Calculated properties

[HSE06+D3(BJ)] monoclinic P2Se (P21/m), phosphorus-site lead (next to 3 P), site fraction 1/16: computed largest eigenvalue gap in the neighborhood of the Fermi level = 0.432 eV, computed energy separation between the highest filled and lowest empty states = 0.000 eV
[r2SCAN meta-GGA] triclinic Pb2Sn3HgTe6 (P-1), neutral tellurium vacancy (next to 2 Hg, 1 Pb and 3 Sn), 36-atom supercell: mean outward NN displacement Δr around the defect = -0.446 Å, greatest distance moved by any host atom = 3.135 Å
[PBEsol+D3] tetragonal Sn3Ge2Si (I-4m2) (remark: doubtful: it includes the strain energy of another functional's geometry): ΔE_f = 0.07 eV per atom
[DFT (PBEsol)] tetragonal BaLaTi2O6 (P4/mmm): N(E) within ~0.4 eV of E_F = 0.264 states/eV per atom
[MS0] tetragonal CsZn4P2As (P4/mmm), neutral phosphorus vacancy, 32-atom supercell: maximum local spin moment = 0.058 μB
[DFT (PBEsol)] rhombohedral MgHg2Zn2Te5 (11-20) (R3m), 6.7 Å thick: E_vac − E_CBM = 3.84 eV
[r2SCAN meta-GGA] InGaTe3 (Cc), (010) surface, 12.8 Å film: E_vac − E_CBM = 4.25 eV
[PET-OMat-S (machine-learned potential)] trigonal Ta2NbWC2 (11-20) (P3m1), 9.3 Å thick: E_surf = 3.17 J m⁻²
[MS-PBEl] Cr3Si-type Nb3Pt, platinum-site zirconium, site fraction 1/8: N(E) within ~0.4 eV of E_F = 0.996 states/eV per atom
[DFT (PBEsol)] monoclinic HfPt4In (P21/m): N(E) within ~0.4 eV of E_F = 0.381 states/eV per atom
[r2SCAN meta-GGA] thortveitite-type In2Si2O7, indium-site germanium, site fraction 1/6: computed largest eigenvalue gap in the neighborhood of the Fermi level = 2.193 eV, computed energy separation between the highest filled and lowest empty states = 0.398 eV
[r2SCAN+SOC] monoclinic Pd2Au3Sn2 (C2/m): N(E) within ~0.2 eV of E_F = 0.270 states/eV per atom
[r2SCAN+rVV10] CoNi2Al2 (I4/mmm), (001) surface, 21.5 Å film: N(E) within ~0.2 eV of E_F = 0.555 states/eV per atom
[HSE06 hybrid DFT] tetragonal Ba2HfSe4 (100) (I4/mmm), 5.1 Å thick: mean distance to the closest neighbouring atom = 2.757 Å, z_max − z_min of the slab's atomic positions = 3.589 Å, min. internuclear distance = 2.517 Å
[optB86b-vdW] trigonal RuRh2 (11-20) (P-3m1), 4.0 Å thick: N(E) within ~0.2 eV of E_F = 1.612 states/eV per atom
[DFT-LDA] monoclinic ZrTaSn2Se8 (P2/m), two-dimensional (2D) nanosheet, 1L: vacuum work function = 5.65 eV